Computed values

K3TiNb2O9 (space group P-3m1), neutral Ti on the Nb site (Ti_Nb), 30 atoms per supercell, pure elements as reference | GGA-PBEsol | defect formation energy 1.43 eV
Sc3GeN2 (space group P63/mmc), neutral N self-interstitial (N_i), 36 atoms per supercell, pure elements as reference | HSE06 hybrid DFT (remark: doubtful: it includes the strain energy of another functional's geometry) | defect formation energy 0.16 eV
KRuO3 (space group R-3), neutral Ru vacancy defect (Vac_Ru), 70 atoms per supercell, pure elements as reference | GGA-PBEsol | defect formation energy 3.59 eV
SrLaRu2Si2 (space group P4mm), neutral La vacancy defect (Vac_La), 24 atoms per supercell, pure elements as reference | PET-OMAD-S (machine-learned potential) | defect formation energy 2.66 eV
Mg5La6Ag (space group Cmmm), neutral La vacancy (14-fold site), 36-atom cell, from the pure elements | r2SCAN+SOC (remark: doubtful: it includes the strain energy of another functional's geometry) | defect formation energy 1.92 eV
MgAg3ZnGa (space group P21/m), neutral Ga on the Zn site (Ga_Zn), 36 atoms per supercell, pure elements as reference | HSE06 hybrid DFT (remark: doubtful: it includes the strain energy of another functional's geometry) | defect formation energy 0.10 eV
LaCoN3 (space group C2/m), neutral F interstitial defect (F_i), 30 atoms per supercell, pure elements as reference | r2SCAN+rVV10 (remark: doubtful: it includes the strain energy of another functional's geometry) | defect formation energy -4.50 eV
Cu3PS4 (copper(I) tetrathiophosphate) (space group P-43m), neutral S self-interstitial (S_i), 32 atoms per supercell, pure elements as reference | HSE06 hybrid DFT (remark: doubtful: it includes the strain energy of another functional's geometry) | defect formation energy 3.25 eV
WAl3 (space group Pmm2), neutral Al vacancy (site 2 of 3), 32-atom cell, W-rich | r2SCAN meta-GGA | defect formation energy 1.95 eV
Zn6S5Se (space group Pm), neutral S vacancy (site 4 of 5), 24-atom cell, from the pure elements | DFT-LDA (remark: doubtful: it includes the strain energy of another functional's geometry) | defect formation energy 4.58 eV
TiSi3C4 (space group Amm2), neutral Li interstitial defect (Li_i), 64 atoms per supercell, pure elements as reference | SCAN (remark: doubtful: it includes the strain energy of another functional's geometry) | defect formation energy 1.10 eV
Ga4NP2Sb (space group P3m1), neutral Sb-on-N antisite, 32-atom cell, from the pure elements | DFT-LDA (remark: doubtful: it includes the strain energy of another functional's geometry) | defect formation energy -0.98 eV
Zr2Nb5C3 (space group R-3m), neutral Nb vacancy (site 2 of 3), 40-atom cell, from the pure elements | GGA-PBEsol | defect formation energy 3.42 eV
MgPb2S3 (space group Immm), neutral Pb vacancy, 30-atom cell, from the pure elements | PET-OMat-S (machine-learned potential) | defect formation energy 1.78 eV
Y4GeBiSe2 (space group P2/m), neutral C interstitial, 32-atom cell, from the pure elements | r2SCAN+rVV10 | defect formation energy 2.27 eV
Pd3InAs (space group P1), neutral Pd vacancy defect (Vac_Pd) (site 6 of 6), 30 atoms per supercell, pure elements as reference | GGA-PBEsol | defect formation energy 1.45 eV
SrPtZn (space group P4/nmm), neutral Sr vacancy defect (Vac_Sr), 24 atoms per supercell, pure elements as reference | r2SCAN meta-GGA | defect formation energy 2.81 eV
V2MoAu (space group P4/mmm), neutral vanadium on the Au site, 32 atoms per supercell, pure elements as reference | r2SCAN+D3(BJ)-ATM | defect formation energy -0.02 eV
SnPt3S4Se4 (space group Cm), neutral Pt vacancy defect (Vac_Pt) (next to 3 S and 3 Se), 36 atoms per supercell, pure elements as reference | r2SCAN+D3(BJ) (remark: doubtful: it includes the strain energy of another functional's geometry) | defect formation energy 3.46 eV
Cu7Al (space group Fm-3m), neutral Cu vacancy defect (Vac_Cu) (next to 2 Al and 10 Cu), 32-atom host supercell, Cu-rich regime | r2SCAN meta-GGA | defect formation energy 1.17 eV
Y2ScZr3N6 (space group C2/m), neutral N vacancy (site 2 of 2), 36-atom cell, from the pure elements | r2SCAN+D3(BJ) | defect formation energy 4.30 eV
Ni6In2SnSb (space group Pmm2), neutral Ni vacancy defect (Vac_Ni) (next to 2 In, 6 Ni, 2 Sb and 1 Sn), 30 atoms per supercell, pure elements as reference | OFR2 (remark: doubtful: it includes the strain energy of another functional's geometry) | defect formation energy -0.37 eV
In2S5 (space group Cc), neutral S self-interstitial (S_i), 28-atom host supercell, In-rich regime | r2SCAN meta-GGA | defect formation energy 2.16 eV
ordered IrGa0.2Al0.8 (space group P4/mmm), neutral Ir vacancy defect (Vac_Ir) (site 2 of 3), 40 atoms per supercell, pure elements as reference | r2SCAN meta-GGA | defect formation energy 1.43 eV